NbZrN2 [I41/amd, #141], +2% biaxial strain parallel to (001) by DFT (LDA) → D(EF) 0.463 states/eV per atom, mean in-plane stress (negative in compression) 13.35 GPa
indium tribromide [P-3m1, #164], under 12 GPa pressure by AM05 → D(EF) 0.220 states/eV per atom, average vF 2.212 10⁵ m/s